First-principles data

* h-BN, N-site vacancy paired with a H interstitial defect, at the measured lattice, charge 0, Cs symmetry, local vibrational mode: the only one, mainly a stretch of B-H: r2SCAN kinetic energy distribution (KED) fraction for the H atom in the defect 0.92, fractional contribution to the mode kinetic energy from a B neighbour 1.18 Å away from the H of the defect 0.08, vibration angle of the defect's H atom with respect to the c-axis 45 degrees
* amorphous SiO2 with 4.1 OH per nm², band of the O-H stretch of hydrogen-bonded OH bonded to Si (the 3rd highest in wavenumber of 3 such; one mode per cell) at the reacting site after the step O-H* + SiMe3(NMe2) → O-SiMe2(NMe2)* + CH4, 1.5 nm² cell: PBEsol (remark: not checked against measurements; one small patch, and a learned potential made the glass; the product may have lower forms) per-cell infrared absorption intensity for light polarized normal to the surface 330 km/mol
* TiN (100), bare, (2,4-dimethylpentadienyl)(ethylcyclopentadienyl)ruthenium adsorbed on a full inhibitor layer of aniline (bound by aniline → C6H6N* + ½ H2; 4.5 per nm²), cell footprint 1.78 nm², gas pressure set to 10 Pa: transition-state theory on optB88-vdW//r²SCAN+rVV10 (remark: not checked against measurements; its electronic state is in doubt; with estimated vibrations) log10(equilibrium coverage) of the molecularly adsorbed species at 250 °C, as a fraction of sites and with reactions neglected -9.1
* amorphous In-Ga-Zn oxide (In:Ga:Zn = 1:3:2), Ga atom (bonded to 4 O at 1.83 to 1.92 Å), defect-free, quenched sample 4: LAK on r²SCAN geometries (remark: such values missed their lab check; a learned potential made the glass) ⁷¹Ga quadrupolar coupling constant C_Q 21.7 MHz
* gaseous HfCpBr3, name: tribromo(cyclopentadienyl)hafnium: ωB97M-V without VV10//ωB97X-D3(BJ) net dipole moment 4.29 D
* monoclinic HfO₂, In incorporated on the Hf sublattice paired with an O-site vacancy, charge -2, spin 1/2, on the O site with 3 Hf at a mean 2.08 Å, about C1 symmetry, nucleus: Hf with 7 O at 2.04 to 2.26 Å, 3.57 Å from the atom with the most spin: HSE06 (remark: hardly checked against measurements for such a metal; the orbital term is left out, and may be large; the isotropic part lacks core polarization) ¹⁷⁷Hf A-tensor eigenvalue of smallest magnitude 9.50 MHz, ¹⁷⁷Hf HFC principal value A_ii (second largest in magnitude) 10.5 MHz, largest-magnitude principal value of the ¹⁷⁷Hf hyperfine tensor 10.6 MHz
* H-terminated Si(111) (one H per surface Si atom), reaction Si-H* + MgCp2 → Si-Mg(C5H5)* + CpH (ligand exchange on a hydrogen-ended surface), simulation cell of area 1.15 nm²: r²SCAN+rVV10 (remark: its k-points omit Γ, so the gap may be too wide) slab ε_LUMO referenced to the vacuum level (after the step, any evolved gas removed) -3.30 eV
* the aqueous conversion of H4P2O7 (singlet, closed by a hydrogen bond from an acidic OH to another of its oxygens, protonated at phosphoryl O ×4) to H4P2O7 (singlet, protonated at phosphoryl O ×4), ligand, in any protonation state: pyrophosphate: LC-ωPBE-D3(BJ)/SMD//B3LYP-D4 with no outer waters (remark: not checked against measurements) standard Gibbs energy change (ΔG°, 25 °C) 0.9 kJ mol⁻¹
* clean Rh(111), Br atom (bonded to 3 Rh of the surface; one of 3 alike) of reacted SiBr4 (split into BrSi (on Rh) and 3 × Br (on Rh)), θ = 1.01 nm⁻²: r²SCAN ΔSCF on r²SCAN+rVV10 geometries (remark: not checked against measurements; other products may be lower) Br 3d5/2 XPS chemical shift referenced to Br bonded to Si in the free SiBr₄ molecule after addition of the adsorbate-free surface's work function -2.39 eV, ΔBE_initial(Br 3d5/2) vs. Br bonded to Si in SiBr₄(g), with Φ of the adsorbate-free surface added 0.77 eV, Br 3d5/2 core-level shift minus its initial-state part, both relative to Br bonded to Si in gas-phase SiBr₄ and with the adsorbate-free surface work function added -3.16 eV
* diamond-cubic Ge (space group Fd-3m), interstitial F, in its lowest form at each charge: r2SCAN (remark: one charge would lose its carrier to a band) transition level (−1/+1) above E_v -0.07 eV, ∂(ε(+1/-1) − E_VBM)/∂P -38 meV/GPa, pressure coefficient of E_C − ε(+1/-1) 85 meV/GPa
* S substituting for one Ir atom at a depth of 0.8 Å in Si-terminated IrSi(011), b < a < c setting, S relaxes off-site: BEEF-vdW on rescaled rev-vdW-DF2 geometries (remark: the same calculation in rev-vdW-DF2 missed its lab check on pure metals) E_sub (S from H₂S(g) − H₂(g), Ir to Ir(s)) 0.61 eV
* interstitial H near the interface of Si3N4 on the polar faces of Al0.25Ga0.75N, 1.7 Å into the amorphous Si3N4 from interface 1, the metal face, (0001), of Al0.25Ga0.75N against Si3N4, bonded to 1 N at charge +1, bonded to 1 Ga at charge -1, Fermi level at the VBM of Al0.25Ga0.75N, against H2 molecules: HSE06 (remark: one site in one model; the H stays a proton, with its electrons on the stack's own atoms; not checked against measurements) defect formation energy in charge state 0 0.77 eV
* an O vacancy in amorphous InGaZnO4 of low density (4.75 g/cm³), 168-atom sample no. 1, Fermi level at the conduction band minimum, against ½O2: HISS (remark: a learned potential made the glass; not checked against measurements) formation plus migration energy for long-range diffusion, from the lowest-energy site, charge state +2 5.53 eV
* 4H-SiC, Fe interstitial defect, spin-polarized, total moment 0 μB at charge state +2 and 1 μB at charge state +1, not the lowest-energy structure but a metastable one at charge state +1: HSE06 (remark: a lower electronic state was found) mass-weighted lattice relaxation ΔQ between the +2 and +1 charge states 0.83 amu^½ Å, max. atomic displacement, +2/+1 0.07 Å
* baddeleyite (ZrO₂), C incorporated on the O sublattice paired with C incorporated on the O sublattice, charge +2, at a 3-fold site of O, C1 symmetry, local vibrational mode: the only one, mainly a stretch of C-C: r2SCAN (remark: the structure may be metastable in r2SCAN) proportion of the vibrational mode's kinetic energy carried by the other atom of the defect's C pair 0.50, kinetic energy distribution (KED) fraction for one of the two C atoms in the defect 0.50
* abstraction reaction TaI₅ + SiCl₃ → TaI₄ + SiCl₃I in the gas phase: ωB97X-D3(BJ) Ta Hirshfeld charge (first product) 0.28 e, d(Si–I) of the new bond in the second product 2.39 Å, Mayer's bond order for the new silicon-iodine bond in the second-listed product 1.24, charge on the silicon centre in the second product by Hirshfeld partitioning 0.29 e
* W_6 cluster on the clean TiC(100) surface, lowest in energy among the heaped or upright isomers: r²SCAN+rVV10 d_min(W-W) in the cluster 2.49 Å, shortest adsorbate–C(surface) distance 1.93 Å, net Bader charge of the cluster 1.19 e, net Hirshfeld spin moment of the cluster 1.1 Bohr magnetons, adhesion energy relative to the free cluster frozen in its supported geometry (positive = bound) 16.29 eV
* second transition state in the aqueous cleavage of the B-O bond of B(OH)2-OSi(OH)3 (a cluster model of borosilicate glass) by NH3, 3 further explicit waters, etchant at 1 mol/L, associative path; at this point: 3 H transfers: B3LYP-D4/C-PCM B–O distance to the leaving group 1.499 Å, absolute value of the imaginary frequency 616 cm-1
* isolated neutral V–Ba diatomic system, lowest-energy electronic solution found, head-on encounter, energy as E_CM: scalar-relativistic Hartree-Fock (remark: not checked against measurements) r_min(E = 3000 eV) 0.4388 Å
* clean Co(0001), surface Co atom (bonded to 9 Co, and to N and F of the adsorbate; 0.3 Å above the adsorbate-free surface's top heavy atom) beside reacted NF3 (split into N (on Co) and 3 × F (on Co)), θ = 1.19 nm⁻²: PBEsol ΔSCF on r²SCAN+rVV10 geometries (remark: its lab check passed, but had no case like this; other products may be lower; about the mean of a spin-split line) ΔBE(Co 2p3/2) vs. the substrate peak -0.19 eV
* amorphous Al2O3 with 7.2 OH per nm², reaction O-H* + MoCl5 → O-MoCl4* + HCl at a full inhibitor layer of phenol (bound by phenol + OH* → C6H5O* + H2O; 3.6 per nm²), 1.11 nm² cell, gas at 10 Pa: transition-state theory on optB88-vdW//r²SCAN+rVV10 (remark: not checked against measurements; from a constrained structure, not a true saddle; one patch of a glass that a learned potential made; the slab has a lower form; with estimated vibrations) log10(r_net / s⁻¹) per site at 250 °C, competing reactions neglected -15.7, log10(r_net / s⁻¹) per site at 400 °C, competing reactions neglected -12.8, log10(r_net / s⁻¹) per site at 550 °C, competing reactions neglected -10.9
* HfCoAs (space group Pnma, No. 62), r2SCAN cell and atomic positions, with c > a > b: r²SCAN + spin-orbit coupling + Boltzmann transport with a constant mean free path (remark: the same calculation in r2SCAN missed its lab check; its Fermi surface is small, so slight doping could change this greatly) Hall carrier concentration n_H at 295 K (from the magnitude of the mean R_H) 0.221 ×10²² cm⁻³, Hall mobility per nm of mean free path at 295 K 1.42 cm² V⁻¹ s⁻¹
* single Mo adatom at a close-packed step on Mo(110) with Ru in every other edge site: PBEsol (remark: the added element's arrangement is assumed) adatom energy at the step bottom relative to the terrace -0.547 eV
* clean Si(001)-2×1, with its top two layers of Ge, reaction Si2H6(g) → SiH3* + SiH3* (dissociative adsorption; the two halves go to neighbouring atoms of two dimers in one row) at whichever two nearby dimer atoms give the lowest path (bare Ge and bare Ge), 2.36 nm² cell: HSE06-D3(BJ)//r²SCAN+rVV10 (remark: not checked against measurements) binding energy before reaction (negative if bound) -0.74 eV, E(product) − E(separated reactants) -1.85 eV, reaction energy relative to the separated reactants, product at the best site found -2.12 eV
* breakdown of Al(CH₃)₂Cl already adsorbed on nickel (111) into Al(CH₃)Cl* and CH₃*: harmonic transition-state theory on RPBE//rev-vdW-DF2 (remark: it probably has a faster way to split) log10 of the reverse rate coefficient in s⁻¹ per surface site at 300 °C, for unit coverages of the reacting species 7.9, log10 of the reactive sticking probability at 300 °C -4.0
* CH₃C(O)CHC(O)CHO* → CH₃C(O)CHC(O)CO* + H* on Cu(111): r²SCAN+rVV10//rev-vdW-DF2 (remark: not checked against measurements) reaction energy with each species adsorbed separately 0.54 eV
* clean RuAl(110) slab, C atom (bonded to H and 2 C, and to 2 Ru of the surface; one of 2 alike) of intact adsorbed MgCp2, θ = 1.00 nm⁻²: r²SCAN+rVV10 (remark: partly dissociated, with a bond stretched by over 18%; at best metastable, as a reacted form is lower) bond distance R(C–H) 1.17 Å, C–C bond length 1.46 Å, shortest adsorbate–surface C–Ru distance 2.30 Å, max. C-Ru bond length (adsorbate-substrate) 2.44 Å, vertical position with respect to the top non-H surface atom prior to adsorption 2.1 Å
* cyclo[C(CH₂CH₃)CH₂CH₂CHCH]/δ-Ni₂Si(100), Ni-terminated (axes b < a < c): rev-vdW-DF2 (remark: this method missed its lab check) formation energy (reference species: CH₄(g), H₂(g)) 4.88 eV
* shorted capacitor of polar (Pca21) Hf0.5Zr0.5O2 (001) on W(110) and under Mo(110), 8 cation planes thick, ordered alloy, bcc W and bcc Mo strained to fit the film, abrupt single-domain model, polarization counted from cubic fluorite, polarized toward the top interface: r²SCAN+rVV10 (remark: not checked against measurements) electric field across the film thickness (negative when opposing the polarisation) -0.7 MV/cm
* an isolated pair of neutral Cl and Lu atoms, lowest electronic state found, relative to the separate atoms: scalar-relativistic LDA (remark: not checked against measurements) V(r = 1.3 Å) 32.44 eV, V(r = 1.4 Å) 19.59 eV, V(r = 1.5 Å) 10.85 eV, V(r = 1.6 Å) 4.822 eV, V(r = 1.8 Å) -2.136 eV, V(r = 2 Å) -5.160 eV
* clean AlN(10-10), band of the Al-N stretch of NH bonded to Al and N (mixed with the skeletal bend at NH2 bonded to Al and N; one mode per cell) at the reacting site after the step N2H4(g) → N2H3* + H* (at two bonded surface atoms (bare Al and bare N)), 1.2 nm² cell: PBEsol (remark: the product may have lower forms) mean bond length ⟨r⟩ of the stretching bonds 1.890 Å
* NH₃(a) + O(a) → NH₂(a) + OH(a) step at the silicon-terminated (011) plane of the MnP-type phase of RhSi (indexed with b < a < c): harmonic transition-state theory on optB88-vdW//rev-vdW-DF2 (remark: the same calculation in rev-vdW-DF2 missed its lab check on barriers) log10 of the reverse rate coefficient in s⁻¹ per surface site at 300 °C, for unit coverages of the reacting species 2.4